Computed values

La₂Pd₆P [R3̄m], (0001) surface, 11.3 Å thin film
functional: r²SCAN
electron work function: 4.13 eV

Zr₆NbRh₅ [Immm], (001) surface, 13.7 Å thin film
functional: HSE06
electron work function: 4.04 eV

WRh₂Cu, (100) slab, thickness ≈ 8 Å, indexed as {110} in the underlying tetragonal cell
functional: r²SCAN
electron work function: 4.86 eV

Hf₆ZrTi₂ [P6/mmm], (112̄0) surface, 9.7 Å thin film
functional: optB88-vdW
electron work function: 4.44 eV

Sr₃Au₂Sn₂ [C2/m], (001) surface, 7.6 Å thin film
functional: optPBE-vdW
electron work function: 3.36 eV

YZnPS, neutral Zn monovacancy (V_Zn) in a sheet, 32-site supercell
functional: GAM
remark: doubtful
electron work function: 6.43 eV

VSnSe₄, S substituting for Se (S_Se) (next to 2 Sn and 1 V) in a sheet, S doping level: 6.25%
functional: HSE06
remark: doubtful: this k-mesh is coarse for a metal
electron work function: 6.19 eV

YbZnPb [P6₃mc], (101̄0) surface, 12.2 Å thin film
functional: HSE06
electron work function: 4.18 eV

BaPd₅Ga₂ [Immm], (010) surface, 10.6 Å thin film
functional: HSE06
electron work function: 3.73 eV

H₂V₂O₅ [C2/m], (100) surface, 17.9 Å thin film
functional: r²SCAN
electron work function: 5.42 eV

Sc₆Sn₂O [P3̄m1], (0001) surface, 15.3 Å thin film
functional: HSE06
electron work function: 3.88 eV

YRhPdIn [F4̄3m], (110) surface, 4.7 Å thin film
functional: HISS
remark: doubtful
electron work function: 3.49 eV

Ti2Rh3 [I4/mmm], (001) surface, 14.9 Å film
functional: rMS-RPBEl
electron work function: 4.05 eV

VNiGe [Pnma], (010) surface, 3.6 Å thin film
functional: r²SCAN
electron work function: 4.56 eV

ordered PtGe₀.₅Sn₀.₅ [Pmmn], (001) surface, 13.7 Å thin film
functional: v2-sregTM
remark: doubtful
electron work function: 4.52 eV

Ni₈Ga₂Sb, (001) slab, ~11 Å thick, indexed on the ordered crystal's axes, outermost Ni replaced by Pt
functional: vdW-DF3-opt2
electron work function: 5.16 eV

LaTa₂Fe₃ [P4/mmm], (110) surface, 8.6 Å thin film
functional: PBEsol
electron work function: 3.55 eV

Zr2NiAsP [P63/mmc], (11-20) surface, 3.8 Å film
functional: r²SCAN
electron work function: 4.14 eV

Sr₃Cu₄Al₂ [C2/m], (110) surface, 8.0 Å thin film
functional: HSE06
electron work function: 2.76 eV

Ta2SnSe4 [Imm2], (100) surface, 8.5 Å film
functional: HSE06
electron work function: 4.33 eV

La₂ScGe₂ [P4/mbm], (100) surface, 14.9 Å thin film
functional: BEEF-vdW
electron work function: 2.81 eV

Zr₂NbIn, (110) slab, ~12 Å thick, outermost In replaced by Sn
functional: r²SCAN
electron work function: 4.32 eV

Fe₃Ge [Fm3̄m], (110) surface, 8.0 Å thin film
functional: PBEsol
electron work function: 4.75 eV

Ti₂Ni₂Ga [P4/mbm], (100) surface, 10.0 Å thin film
functional: HSE06
electron work function: 3.73 eV